Simulation summary

At the DFT-PBEsol level, cubic MoNi₃ (Pm3̄m, cubic) shows a K0 of 246 GPa.
At the PET-OMat-S (machine-learned potential) level, orthorhombic Hf₂CdC (Cmcm, orthorhombic) shows a K0 of 119 GPa.
At the MACE-MPA-0 (machine-learned potential) level, orthorhombic Pt₂Rh₂CuAl₃ (Pmmm, orthorhombic) (superlattice with 1/1 periodicity) shows a K0 of 191 GPa.
According to rev-vdW-DF2, monoclinic LiTlBr₂Cl₂ (Cm, monoclinic) (superlattice with 1/1 periodicity) has a K0 of 18 GPa.
At the PET-OMat-S (machine-learned potential) level, monoclinic PdAuIn₃ (P2/c, monoclinic) (superlattice with 2/2 periodicity) shows a K0 of 66 GPa.
At the PET-OMAD-S (machine-learned potential) level, monoclinic K₂AlInSb₂ (Cm, monoclinic) (superlattice with 1/1 periodicity) shows a K0 of 22 GPa.
At the PET-OMat-S (machine-learned potential) level, tetragonal Ir₂PtNi (I4̄m2, tetragonal) shows a K0 of 271 GPa.
According to PET-OMat-S (machine-learned potential), trigonal LiYbAg₂SbP (P3̄m1, trigonal) (superlattice with 2/2 periodicity) has a K0 of 72 GPa.
At the MACE-MPA-0 (machine-learned potential) level, YLuBiO2 (Cmmm) (1 + 1 superlattice) shows a K0 of 65 GPa.
At the DFT-PBEsol level, ZrTiMn2Co2 (P-4m2) (2 + 2 superlattice) shows a K0 of 194 GPa.
At the HSEsol level, orthorhombic LaCoInGaBi (Pmmm, orthorhombic) (superlattice with 1/1 periodicity) shows a K0 of 78 GPa.
At the PET-OMat-S (machine-learned potential) level, rhombohedral CdInBiSe (R3m, rhombohedral) shows a K0 of 34 GPa.
At the DFT-r2SCAN level, BaSrO2 (P-6m2) (3 + 3 superlattice) shows a K0 of 82 GPa.
According to PET-OMat-S (machine-learned potential), cubic Zr₃AlB (Pm3̄m, cubic) has a K0 of 115 GPa.
According to PET-OMat-S (machine-learned potential), Mo3W3Si2 (R32) (1 + 1 superlattice) has a K0 of 264 GPa.
According to MACE-MPA-0 (machine-learned potential), orthorhombic ScCoB₂ (Amm2, orthorhombic) has a K0 of 132 GPa.
According to MACE-MPA-0 (machine-learned potential), Ni4Au (Immm) has a K0 of 178 GPa.
According to Stillinger-Weber (force field), Cd3Zn3Se2Te4 (Pm) has a K0 of 55 GPa.
At the PET-OMAD-S (machine-learned potential) level, Sb2As5P5 (Pc) (2 + 2 superlattice) shows a K0 of 32 GPa.
At the DFT-PBEsol level, Lu2TaNbO8 (C2) (1 + 1 superlattice) shows a K0 of 168 GPa.
According to PET-OMat-S (machine-learned potential), CuAgIn2Te4 (Pm) (1 + 1 superlattice) has a K0 of 38 GPa.
According to PET-MAD-S 1.6 (machine-learned potential), orthorhombic VMoGe₄ (Cmmm, orthorhombic) (superlattice with 1/1 periodicity) has a K0 of 150 GPa.
At the PET-OMat-S (machine-learned potential) level, orthorhombic TiCo₂CuGa₂ (Amm2, orthorhombic) shows a K0 of 136 GPa.
According to DFT-r2SCAN, rhombohedral Hf₂Au₂InGa (R3m, rhombohedral) (superlattice with 1/1 periodicity) has a K0 of 132 GPa.